DFT results

Task: estimate the PET-OMat-S (machine-learned potential) result for CrPtTe₄ [No. 164].
Answer: cell volume per atom 26.2 Å³ per atom

Task: estimate the SevenNet-0 (machine-learned potential) result for Ag₂Al₅Cu₃ [No. 12].
Answer: cell volume per atom 15.6 Å³ per atom

Q: What does DFT-LDA give for HfSe₃TeZr [No. 6]?
A: The cell volume per atom is 24.9 Å³ per atom.

Q: What does DFT (PBEsol) give for LuSe₄V [No. 141]?
A: The cell volume per atom is 25.9 Å³ per atom.

Q: What does DFT (PBEsol) give for CuNiZn₂ [No. 47]?
A: The cell volume per atom is 11.9 Å³ per atom.

Task: estimate the SevenNet-l3i5 (machine-learned potential) result for Al2PAs [P3m1].
Answer: cell volume per atom 22.0 Å³ per atom

Q: What does DFT (PBE) give for cubic AsBaPt?
A: The cell volume per atom is 26.5 Å³ per atom.

Q: What does DFT (PBE) give for Tl2InSbS4 [I-42m]?
A: The cell volume per atom is 30.2 Å³ per atom.